* SnHfO4 [Cmmm]: rSCAN ΔHf -2.84 eV per atom
* W3MoO12 [R-3], +1% biaxial strain in the (11-20) plane: GGA-PBE (remark: doubtful) hole effective mass (harmonic mean over directions) 1.787 m0
* Ba2SrTi3O9 [P-3m1]: r²SCAN+rVV10 me* 0.63 m0
* Ta2NbN3 [Pmc21]: GGA-PBE longest N bond length in the first coordination shell 2.187 Å